DFT results

Ge2SbBiSe5, 2D form, parallel-stacked bilayer, Se on top of Sb / rev-vdW-DF2 (remark: doubtful) / electron affinity 4.9 eV
SnZnTe2, 2D form, bilayer, parallel stacking, Te above a hollow site / PBEsol+D3 / calculated energy gap 0.4 eV
GeBiSbTe4, sheet, two layers, turned 180°, Te over Ge / HSE06 (remark: doubtful: the step to a band edge, which was taken from another method's bands, may not hold here) / VBM depth below vacuum 5.4 eV
trigonal Al2VSbO8 (P3m1, #156), 2/2 SL / optB88-vdW / ΔEf -2.2 eV/atom
tetragonal VCrS4 (I-4, #82), 1/1 SL / LDA / largest on-site spin moment 1.899 Bohr magnetons
BiSbSeTe2, 2D form, bilayer, 180° twist, Te on top of Se / LDA (remark: doubtful) / VBM depth below vacuum 5.2 eV
tetragonal ordered Hf0.5Ti0.5O2 (I-4m2, #119), 1/1 SL / LDA / average electronic part of the relative permittivity 5.430
monoclinic ordered Ga0.5Al0.5As0.5P0.5 (Pc, #7), 2/2 SL / GLLB-SC / me* 0.14 mₑ